DFT results

Ni3Te4 in C2/m, at 4.5 GPa; r2SCAN; average DOS within approximately ±0.2 eV of the Fermi level 0.534 states/eV per atom
HfTa in Pm3̄m, no. 221, (001) biaxial strain, ε∥ = -2.25%, ε⊥ = 0; PBEsol; average DOS within approximately ±0.2 eV of the Fermi level 1.709 states/eV per atom; ⟨vF⟩ 4.623 10⁵ m/s; elastic strain energy 18.93 meV atom⁻¹; average in-plane stress (σxx + σyy)/2 (tensile > 0) -7.653 GPa
CoPd₂ in I4/mmm, no. 139; rSCAN; average DOS within approximately ±0.2 eV of the Fermi level 0.718 states/eV per atom; ⟨vF⟩ 4.585 10⁵ m/s; spin polarization ratio near the Fermi energy -59.77 %; maximum spin magnetic moment on a single atom 2.207 Bohr magnetons
In₄PdPt in P4/mmm, no. 123; PBEsol; average DOS within approximately ±0.2 eV of the Fermi level 0.390 states/eV per atom
Hf2IrSi2 in P4/mbm, +3% shear strain between [100] and [001]; MS-B86bl; average DOS within approximately ±0.2 eV of the Fermi level 0.402 states/eV per atom
CuAg7 in Fm-3m, +2% biaxial strain in the (100) plane; WC; average DOS within approximately ±0.2 eV of the Fermi level 0.279 states/eV per atom
CdPd₂Pt₅ in I4/mmm, no. 139; LDA; average DOS within approximately ±0.2 eV of the Fermi level 1.204 states/eV per atom
CuGa₂Hf₂Ni₃ in P3m1, no. 156, -0.75% axial strain in the [0001] direction; PBEsol; average DOS within approximately ±0.2 eV of the Fermi level 0.461 states/eV per atom; elastic strain energy 0.636 meV atom⁻¹; applied uniaxial stress (σ > 0 for tension) -1.836 GPa
NbTi₅ in Amm2, no. 38, -3% [001] uniaxial strain, lateral dimensions fixed; r2SCAN; average DOS within approximately ±0.2 eV of the Fermi level 1.240 states/eV per atom; elastic strain energy 10.63 meV atom⁻¹; applied uniaxial stress (σ > 0 for tension) -5.250 GPa
face-centered cubic Mo; optB88-vdW; average DOS within approximately ±0.2 eV of the Fermi level 1.275 states/eV per atom; ⟨vF⟩ 5.599 10⁵ m/s
ReTa₂ in I4/mmm, no. 139; MS-PBEl; average DOS within approximately ±0.2 eV of the Fermi level 0.350 states/eV per atom; ⟨vF⟩ 7.765 10⁵ m/s
F₆NO₂Pt in Cmmm, no. 65, at 8 GPa; LDA; average DOS within approximately ±0.2 eV of the Fermi level 0.784 states/eV per atom; maximum spin magnetic moment on a single atom 0.001 Bohr magnetons